Calculated properties

RhRuP2 in P21/m, No. 11 by r2SCAN -> vF (rms) 6.21 10⁵ m/s
skutterudite-type NiP3 by r2SCAN -> vF (rms) 2.88 10⁵ m/s
NiW3P2 in P21/m, No. 11 by r2SCAN -> vF (rms) 2.97 10⁵ m/s
CuMnLaGe2 in P4/nmm, No. 129 by r2SCAN -> vF (rms) 2.90 10⁵ m/s
MnZrAs in F-43m, No. 216 by r2SCAN -> vF (rms) 1.54 10⁵ m/s, majority-minus-minority spin difference in the squared Drude plasma frequency Δ(ω_p²) -3.3 eV²
Y4RuGa in P21/m by r2SCAN -> vF (rms) 2.43 10⁵ m/s
Fe3NiN in Pm-3m by r2SCAN -> vF (rms) 2.76 10⁵ m/s, majority-minus-minority spin difference in the squared Drude plasma frequency Δ(ω_p²) -1.1 eV²
epsilon-Fe3C by r2SCAN -> vF (rms) 3.14 10⁵ m/s, majority-minus-minority spin difference in the squared Drude plasma frequency Δ(ω_p²) 8.4 eV²
Al3Fe6Mn3C2 in P4/mmm, No. 123 by r2SCAN -> vF (rms) 1.76 10⁵ m/s, majority-minus-minority spin difference in the squared Drude plasma frequency Δ(ω_p²) 1.8 eV²
RuNiNa2As2 in Ibam, No. 72 by r2SCAN -> vF (rms) 2.99 10⁵ m/s, intermediate plasma frequency ωp normalized to the smallest ωp 2.6
Pt6CsP2 in I4/mmm, No. 139 by r2SCAN -> vF (rms) 5.31 10⁵ m/s, intermediate plasma frequency ωp normalized to the smallest ωp 7.0
Mn3LiN in Pm-3m, No. 221 by r2SCAN -> vF (rms) 2.33 10⁵ m/s, majority-minus-minority spin difference in the squared Drude plasma frequency Δ(ω_p²) 0.0 eV²
Heusler GaVRu2 by r2SCAN -> vF (rms) 4.16 10⁵ m/s
Cu4Ru4Ti5 in I4/mmm, No. 139 by r2SCAN -> vF (rms) 3.83 10⁵ m/s, intermediate plasma frequency ωp normalized to the smallest ωp 3.6
Sn3Ba5 in I4/mcm, No. 140 by r2SCAN -> vF (rms) 2.33 10⁵ m/s, intermediate plasma frequency ωp normalized to the smallest ωp 1.7
Al2IrMg in P42/mnm, No. 136 by r2SCAN -> vF (rms) 2.68 10⁵ m/s
RhHfGe in Pnma, No. 62 by r2SCAN -> vF (rms) 3.01 10⁵ m/s
TiMo2Al in Fm-3m by r2SCAN -> vF (rms) 3.37 10⁵ m/s
GaIrLi2 in F-43m, No. 216 by r2SCAN -> vF (rms) 9.23 10⁵ m/s
D019 SnFe3 in P63/mmc, No. 194 by r2SCAN -> vF (rms) 5.07 10⁵ m/s, majority-minus-minority spin difference in the squared Drude plasma frequency Δ(ω_p²) 19.3 eV²
YMo2Al4 in I4/mmm by r2SCAN -> vF (rms) 4.34 10⁵ m/s, largest plasma frequency divided by the smallest 1.09
GaFe3C in R-3m, No. 166 by r2SCAN -> vF (rms) 1.71 10⁵ m/s, majority-minus-minority spin difference in the squared Drude plasma frequency Δ(ω_p²) 0.0 eV²
Ni2FeMn2 in I4/mmm, No. 139 by r2SCAN -> vF (rms) 3.73 10⁵ m/s
Be2CuRu in P4/mmm, No. 123 by r2SCAN -> vF (rms) 6.79 10⁵ m/s, intermediate plasma frequency ωp normalized to the smallest ωp 1.3
Fe2VGa in Fm-3m by r2SCAN -> vF (rms) 3.67 10⁵ m/s
YGe3 in Cmcm, No. 63 by r2SCAN -> vF (rms) 8.44 10⁵ m/s, largest plasma frequency divided by the smallest 2.25
CdIr4B3 in Pmmm, No. 47 by r2SCAN -> vF (rms) 6.81 10⁵ m/s
Pt3Te2 in R-3m by r2SCAN -> vF (rms) 7.19 10⁵ m/s, mean in-plane plasma energy ħω_p from r²SCAN 6.13 eV
Ba5Ge3 in I4/mcm, No. 140 by r2SCAN -> vF (rms) 2.86 10⁵ m/s
Nb2CS MAX phase by r2SCAN -> vF (rms) 5.27 10⁵ m/s, largest plasma frequency divided by the smallest 1.94
GaPd2 in Pnma, No. 62 by r2SCAN -> vF (rms) 5.61 10⁵ m/s, largest plasma frequency divided by the smallest 1.55
Ti4SnN3 in P63/mmc by r2SCAN -> vF (rms) 3.55 10⁵ m/s